DFT results

Cs2GeI4 in I4/mmm
functional: DFT (PBEsol)
lowest optical-branch frequency at the BZ center (negative for an imaginary mode): 30.93 cm⁻¹